DFT results

polar Pca2_1 Hf0.5Zr0.5O2(001) slab between the (110) faces of two molybdenum electrodes shorted together, 8 cation planes thick, ordered alloy, bcc Mo strained to fit the film, abrupt single-domain model, polarization counted from cubic fluorite, with 1/2 O added for each outermost cation at its top interface, polarized away from the top interface by TASK on r²SCAN+rVV10 geometries (remark: not checked against measurements) → out-of-plane internal field E_int in the film (positive if parallel to the polarization) -0.2 MV/cm
shorted metal/ZnO/metal structure ((0001)-oriented wurtzite film, Ru(0001) electrodes), 8 cation planes thick, hcp Ru strained to fit the film, abrupt single-domain model by LDA on r²SCAN+rVV10 geometries (remark: not checked against measurements; carriers spilled into the film in r2SCAN+rVV10, so barriers and fields reflect a pinned band edge, not the interface) → out-of-plane internal field E_int in the film (positive if parallel to the polarization) 4.9 MV/cm